r2SCAN with a full core hole run on amorphous In-Ga-O with In:Ga = 3:1, hydroxyl's O at interstitial H (charge +1) (remark: such values missed their lab check; a learned potential made the glass; some sites aren't minima in HSE06; some sites include a lasting rearrangement of the glass) finished: avg. O K-edge XAS ΔE_onset (16 sites, ref. same atom without defect) = 1.97 eV, minimum signed shift among 16 sites of the O K-edge NEXAFS onset from that of the same atom in the defect-free cell = 1.18 eV, defect-induced shift of the O K-edge XAS onset for the same atom (highest of 16 sites) = 2.36 eV, 1σ spread in the O K-edge onset shift across 16 sites = 0.27 eV, O K-edge onset shift relative to the same atom without the defect, averaged over the 4 sites bonded to 2 In and 1 Ga = 1.96 eV, shift of the onset of the O K-edge absorption (relative to the same atom without the defect, mean over the 9 sites where it's bonded to 3 In) = 1.96 eV
rev-vdW-DF2 run on reaction Mo(CH2CHCH2)Cp(CO)2* → Mo(CH2CCH2)Cp(CO)2* + H* on Mo(321) (remark: this method puts whole depositions too far uphill) finished: reaction energy relative to isolated adsorbed species, without coadsorbate interactions = -0.50 eV
harmonic transition-state theory on rev-vdW-DF2 run on decomposition of adsorbed SiCl to Cl and Si adatoms over cobalt/silicon-terminated CoSi(100) (remark: this method missed its lab check on barriers) finished: log₁₀ of the forward rate constant kf (s⁻¹) at 200 °C = 11.6, log₁₀ of the forward rate constant kf (s⁻¹) at 300 °C = 11.8, log₁₀ of the forward rate constant kf (s⁻¹) at 400 °C = 11.9, log10 of the reverse rate constant in s⁻¹ at 300 °C, per site at unit coverages = 12.1
LAK on r2SCAN geometries run on Zn-site-doped ZnO (P63mc, [Mo]/([Mo]+[Zn]) = 2.78%, N_Mo = 1.2×10²¹ cm⁻³), periodic array of neutral dopants, at the undoped r2SCAN lattice, site symmetry 3m, no spin-orbit coupling (remark: not checked against measurements; the Fermi level is uncertain) finished: EF − EC = 1.589 eV